{"compound": "ScAuAg", "space_group": "P4/mmm", "system": "(110) surface, 5.0 Å film", "method": "SevenNet-0 (machine-learned potential)", "surface formation energy [J/m2]": 0.96}